First-principles data

the reaction CCHOH* + O* → CCHO* + OH* on Ru(0001) by harmonic transition-state theory on RPBE//rev-vdW-DF2 -> common logarithm of the rate constant of the forward reaction in s⁻¹ per site, at 200 °C and unit coverages 6.0, common logarithm of the rate constant of the forward reaction in s⁻¹ per site, at 300 °C and unit coverages 7.3, common logarithm of the rate constant of the forward reaction in s⁻¹ per site, at 400 °C and unit coverages 8.3
1.3 nm⁻² HCl adsorbed on β-Si3N4(0001) with 6.0 nm⁻² NH2 and 6.0 nm⁻² NH, 1.50 nm^2 surface supercell by HSE06//r²SCAN+rVV10 -> HOMO level of the slab relative to vacuum -6.57 eV, conduction band minimum of the slab relative to vacuum -1.51 eV
aqueous cleavage of the Si-O bond of Si(OH)2-O in the ring Si(OH)2O(Si(OH)2O)2 (a cluster model of strained SiO2) by F⁻, 3 extra explicit H2O, [etchant] = 1 M, associative pathway by ωB97M-V/C-PCM//B3LYP-D4 (remark: this method missed its lab check) -> G(reactant complex) − G(separated reactants) at 25 °C -20.1 kJ/mol, ΔG‡(TS1) vs. separated reactants (Si–F formation, 25 °C) 16.2 kJ/mol, free energy of the adduct intermediate relative to the isolated reactants at 25 °C -5.1 kJ/mol, ΔG of TS2 vs. separated reactants (Si–O cleavage, 25 °C) 28.5 kJ/mol, Gibbs free energy of the product complex relative to the separated reactants at 25 °C 4.5 kJ/mol
low-density non-crystalline InGaZnO4 (mass density 5.24 g/cm³), O atom (bonded to 3 In and 1 Zn; to 2 In and 1 Zn without the defect; 3.29 Å from the defect) at interstitial H (charge -1; as H on metal; nearest metals Zn at 1.6 Å, In at 2.0 Å, Ga at 2.9 Å, Ga at 3.1 Å and In at 3.3 Å) by LAK on r²SCAN geometries (remark: such values missed their lab check; a learned potential made the glass; usually not the lowest form at this charge) -> electric quadrupole coupling constant C_Q of the O-17 nucleus -3.07 MHz
unmodified tungsten (110), ordered monolayer of the alcohol C12H26O (R-OH → RO* + ½ H2, R = dodecyl), Γ = 4.04 molecules nm⁻², 2/cell by BEEF-vdW on rev-vdW-DF2 geometries (remark: this kind of calculation missed its lab check; such changes were mostly too negative) -> work function shift ΔΦ on coating -2.25 eV
monoclinic HfO2 (P21/c), C on Hf's site, neutral, C relaxed off the site, like an interstitial beside a vacancy, 1e20 defects/cm³, averaged over directions by HSE06 (partly with r²SCAN force constants) + T-matrix and Boltzmann transport (remark: the same calculation in r2SCAN missed its lab check; the host's anharmonic force constants fit less well than usual) -> κL at 200 K 13.1 W/mK, κL at 400 K 7.48 W/mK, κL at 600 K 5.43 W/mK
the gas-phase reaction MoO2Cl2(NCMe) → MoO2Cl2 + MeCN, NCMe: acetonitrile by a collision-limit estimate on ωB97M(2)//PBE0-D3(BJ) (remark: not checked against measurements) -> upper limit of log10 k∞ (k∞ in s⁻¹) at 200 °C 12.9
bare Mo(110), diethylzinc adsorbed on a full inhibitor layer of (dimethylamino)trimethylsilane (bound by SiMe3(NMe2) → SiC5H14N* + ½ H2; 2.0 per nm²), less one molecule per cell,, 1.54 nm² cell, gas at 10 Pa by transition-state theory on optB88-vdW//r²SCAN+rVV10 (remark: not checked against measurements; with estimated vibrations) -> log10(equilibrium coverage) of the molecularly adsorbed species at 250 °C, as a fraction of sites and with reactions neglected 0.0
oxygen vacancy near the a-ZrO2/a-Al2O3 interface, 1.9 Å into the amorphous Al2O3 from interface 1, total charge +1, reaction: H in the O vacancy → the vacancy + H on a nearby anion by HSE06 hybrid DFT (remark: one path at one site in one model; the products have a lower arrangement; not checked against measurements) -> energy of the transition state relative to the final state 1.23 eV
elemental silicon (Si), vanadium hopping between interstitial positions, path: the lowest for long-range travel, charge +2 by DFT (PBEsol) (remark: the same calculation in r2SCAN missed its lab check) -> lowest principal value of the elastic dipole difference, saddle point minus orientation-averaged ground state (positive = expansive) 2.8 eV, middle principal value of the elastic dipole difference between the transition state and the orientational average of the ground state, positive for expansion 6.1 eV, highest principal value of the activation elastic dipole tensor (saddle point minus orientation-averaged ground state, positive for expansion) 6.4 eV
disordered RuO2 layer on Ru(0001), with 3.8 OH per nm² (a model of ruthenium's native oxide), reaction [C4H12NSi]* + Ru(tmm)(CO)3 → [C4H12NSi]Ru(tmm)(CO)2* + CO (Ru(tmm)(CO)3 = tricarbonyl(trimethylenemethane)ruthenium) at a full inhibitor layer of bis(dimethylamino)dimethylsilane (bound by SiMe2(NMe2)2 + H* → SiC4H12N* + C2H7N; 1.9 per nm²), 1.57 nm² surface unit cell, gas-phase pressure of 10 Pa by transition-state theory on rev-vdW-DF2//r²SCAN+rVV10 (remark: not checked against measurements; an unconfirmed saddle; its electronic state is in doubt; one patch of a glass that a learned potential made; with estimated vibrations) -> log10 of the net rate per site in s⁻¹ at 150 °C, ignoring competing reactions -20.0, log10 of the net rate per site in s⁻¹ at 250 °C, ignoring competing reactions -16.4, log10 of the net rate per site in s⁻¹ at 350 °C, ignoring competing reactions -13.9
gaseous nacnac, name: the neutral radical of the N,N'-dimethyl-2,4-pentanediiminato ligand by binary-encounter-Bethe (BEB) theory on Hartree-Fock orbitals with an ωB97M-V threshold (remark: not checked against measurements) -> electron energy at the peak of the ionisation cross section 78 eV
AlN:La (8.33 cat%), layered hexagonal structure with the layers fixed flat, epitaxially strained to the (0001) plane of the wurtzite phase at 0% biaxial strain, single Al44La4N48 SQS by DFT-LDA (remark: not checked against measurements) -> unit-cell parameter a 3.162 Å, lattice parameter c 4.633 Å
interstitially incorporated Na in amorphous La2Si2O7, EF = Eg/2 above the VBM by r²SCAN+rVV10 on r²SCAN geometries (remark: not checked against measurements; a learned potential made the glass) -> energetically favoured charge state 1 e
electron-induced heterolytic cleavage MoBr(CO) → Mo(CO)⁺ + Br⁻ in the gas phase by CCSD(T)//ωB97X-D3(BJ) (remark: not checked against measurements) -> 0 K thermochemical threshold energy 7.26 eV
amorphous multicomponent oxide with In, Ga and Zn cations in a mole ratio of 1:3:2, In atom (bonded to 5 O; 3.89 Å from the defect) at an O vacancy holding two H (charge 0; as two H on metals; the missing O was bonded to 2 In, 1 Ga and 1 Zn; nearest metals In at 1.6 Å, Ga at 1.8 Å, Zn at 2.7 Å, In at 3.3 Å and Ga at 3.8 Å) by LAK on r²SCAN geometries (remark: such values missed their lab check, which had only other elements; a learned potential made the glass; the structure isn't a minimum in HSE06; includes a lasting rearrangement of the glass) -> C_Q (e²qQ/h) of ¹¹⁵In 267 MHz